Calculated properties

- third transition state in the aqueous cleavage of the Ti-N bond of TiF3-NH2 (a cluster model of the oxidised surface of a nitride of Ti) by H3PO4, 3 further explicit waters, etchant at 1 mol/L, a path on which the metal first binds the new group; at this point: Ti-N breaks and H transfer: ωB97M-V/SMD//B3LYP-D4 Ti–N(leaving group) Wiberg bond index 0.12, q_IAO(central Ti) 1.64 e, net atomic charge of the leaving N from IAO population analysis -0.84 e